Calculated properties

A-La2O3, (H_i + N_O) complex, charge -1, spin 1/2, on the O site with 6 La at a mean 2.73 Å, about C3v symmetry, nucleus: La with 7 O at 2.36 to 2.82 Å, 4.23 Å from the atom with the most spin, mean of 3 alike; HSE (remark: this charge is never the stable one); site spin magnetisation (Voronoi-cell integration): 0.044 electrons; l = 1 component of the spin population in the atom's PAW sphere: 0.001 electrons; d-orbital spin population in the atom's PAW sphere: 0.018 electrons; f-orbital spin population in the atom's PAW sphere: 0.006 electrons
monoclinic HfO2 in P21/c, monoclinic, Pd_Hf, charge +1, spin 1/2, about C1 symmetry, nucleus: Hf with 7 O at 2.04 to 2.26 Å, 4.73 Å from the atom with the most spin; PBEsol on HSE06 geometries; site spin magnetisation (Voronoi-cell integration): 0.000 electrons
4H-SiC in P63mc, hexagonal, Nb_Si, 4H polytype, charge -1, spin 1, on the quasi-cubic site of Si, about C3v symmetry, nucleus: Si with 4 C at 1.84 to 1.92 Å, 2.9 Å from the atom with the most spin, mean of 3 alike; DD-PBE0 on HSE06 geometries; site spin magnetisation (Voronoi-cell integration): 0.040 electrons
zinc-blende GaP in F-43m, Sn on P's site, charge +1, spin 1, about C3v symmetry, nucleus: Sn with 4 Ga at 2.53 to 2.65 Å, part of the defect and with the most spin; r²SCAN on HSE06 geometries (remark: the ground state is unsure); site spin magnetisation (Voronoi-cell integration): 0.508 electrons
Ge, Au_Ge, at the measured lattice, charge 0, spin 1/2, about Cs symmetry, nucleus: Ge with 4 Ge at 2.44 to 2.45 Å, 2.44 Å from the atom with the most spin, mean of 2 alike; r²SCAN on HSE06 geometries (remark: sensitive to the k-mesh); site spin magnetisation (Voronoi-cell integration): 0.037 electrons
cassiterite (SnO2), Re on Sn's site, charge +2, spin 1/2, about D2h symmetry, nucleus: Sn with 6 O at 2.04 to 2.17 Å, 3.76 Å from the atom with the most spin, mean of 4 alike; HSE; site spin magnetisation (Voronoi-cell integration): 0.003 electrons; atomic s spin population ρ_s (PAW sphere): 0.002 electrons; l = 1 component of the spin population in the atom's PAW sphere: 0.002 electrons; d-orbital spin population in the atom's PAW sphere: 0.001 electrons
GaAs, (H_i + S_As) complex, charge +1, spin 1/2, about C3v symmetry, nucleus: As with 4 Ga at 2.44 to 2.45 Å, 8.52 Å from the atom with the most spin, mean of 3 alike; r²SCAN on HSE06 geometries (remark: this charge is never the stable one); site spin magnetisation (Voronoi-cell integration): 0.015 electrons
alpha-Al2O3, Ta_i, charge +1, spin 1, about S6 symmetry, nucleus: Al with 6 O at 1.82 to 2.01 Å, 2.87 Å from the atom with the most spin, mean of 6 alike; r²SCAN on HSE06 geometries; site spin magnetisation (Voronoi-cell integration): 0.009 electrons
diamond (C), (N_C + Mg_C) complex, charge 0, spin 1/2, about Cs symmetry, nucleus: C with 4 C at 1.49 to 1.56 Å and 1 Mg at 2.53 Å, 1.49 Å from the atom with the most spin, mean of 2 alike; r²SCAN on HSE06 geometries; site spin magnetisation (Voronoi-cell integration): 0.004 electrons
HfSiO4 in I41/amd, Y on Hf's site, charge 0, spin 1/2, about C1 symmetry, nucleus: Y with 8 O at 2.21 to 2.39 Å, part of the defect, 4.8 Å from the atom with the most spin; PBEsol on HSE06 geometries (remark: the defect's images may have set the spin's place); site spin magnetisation (Voronoi-cell integration): 0.002 electrons
monoclinic ZrO2 in P21/c, Hf on Zr's site next to Ti on Zr's site, charge -2, spin 1, about C1 symmetry, nucleus: Ti with 7 O at 2.15 to 2.34 Å, part of the defect and with the most spin; PBEsol on HSE06 geometries; site spin magnetisation (Voronoi-cell integration): 1.305 electrons
alpha-quartz SiO2 in P3221, trigonal, (Vac_Si + S_O) complex, charge +1, spin 1/2, about C1 symmetry, nucleus: Si with 4 O at 1.59 to 1.64 Å, 2.99 Å from the atom with the most spin; PBEsol on HSE06 geometries (remark: this charge is never the stable one); site spin magnetisation (Voronoi-cell integration): 0.009 electrons